DFT (r2SCAN) predicts that In2Al19Ga3Sb24 (P31m, #157) (pair arrangement: intermediate) has an interaction energy of the pair (negative for attraction) of -0.031 eV.
sX-LDA gives the V_Zn× defect in ZnK2Cs2Sb2 (R-3m, #166) (28-atom host supercell) a computed widest gap near the Fermi level of 0.591 eV and a computed gap between filled and empty levels of 0.591 eV.
DFT (r2SCAN) predicts that RuV3Nb2 (Cmmm, #65) has a density of states within about 0.4 eV of the Fermi level of 0.942 states/eV per atom and an energy of mixing from Nb5Ru and V5Ru in the Cmmm structure of 57.21 meV/atom.
hybrid DFT (HSE06) gives the (11-20) surface plane of Ni3Pd4Co (P3m1, #156) (thickness t = 3.9 Å) a computed band gap of 0.00 eV.
hybrid DFT (HSE06) predicts that the (10-11) surface of KRuO3 (R-3m) (17.9 Å film) (remark: doubtful) has an electron affinity of 3.20 eV.
PET-OMAD-S (machine-learned potential) gives In3AgLa2 (P3m1, #156) an elastic constant C44 of 36.39 GPa, a Poisson's ratio (Hill average) of 0.281, a longitudinal speed of sound in a polycrystal of 3.525 km/s, a transverse speed of sound in a polycrystal of 1.946 km/s and an elastic Debye temperature of 216.6 K.
DFT (r2SCAN) gives the V_O× defect (site 1 of 4) in FePO4 (P-1, #2) (36-atom host supercell) a mean outward shift of the defect site's first shell of neighbours of -0.327 Å and a largest shift of a host atom of 0.390 Å.
DFT (r2SCAN) predicts that a 2D slab of LiCN4H2O has a computed widest gap near the Fermi level of 4.623 eV and a computed gap between filled and empty levels of 4.623 eV.